DFT results

GeHf₂N₄ [P2₁/m]; DFT (PBE); ⟨d⟩ from the Hf site to its 4 NNs 2.065 Å
Au₃Cu₃Sn₂ intermetallic [Amm2], +3% [100] uniaxial strain; DFT (PBEsol); density of electronic states g(E) within roughly 0.2 eV on either side of the Fermi level 0.275 states/eV per atom; uniaxial stress (tension positive) 1.175 GPa